When the reaction O-H* + Hf(NO3)4 → O-Hf(NO3)3* + HNO3 at a full inhibitor layer of bis(dimethylamino)dimethylsilane (bound by SiMe2(NMe2)2 + H* → SiC4H12N* + C2H7N; 1.7 per nm²) on amorphous HfO$_2$ surface with an OH density of 6.7 nm⁻² (1.19 nm² cell) is calculated with r2SCAN+rVV10 (remark: an unconfirmed saddle; one patch of a glass that a learned potential made), the Bader charge of the reacting H atom at the transition state is 0.64 e and the Bader charge of the reacting Hf atom at the transition state is 2.74 e.